decomposition of surface-bound SiHOC(CH3)(CHC(CH3)(O)) to adsorbed acetylacetonate and adsorbed SiH on rhodium (211), acac: acetylacetonate / RPBE//rev-vdW-DF2 (remark: a bond is so stretched that an adsorbate may be little more than its pieces) / activation barrier from the adsorbed reactant 0.07 eV